Q: What does DFT-PBEsol give for Pd2VZn (P4/mmm) (remark: doubtful)?
A: The e-ph coupling constant is 0.342.